{"formula": "cubic Li2O(111) on a rhombohedral Ba3V2O8(0001) substrate", "xc": "r²SCAN+rVV10 with HSE06 band edges", "valence offset (film less substrate) [eV]": 1.72, "conduction offset (film less substrate) [eV]": 3.04}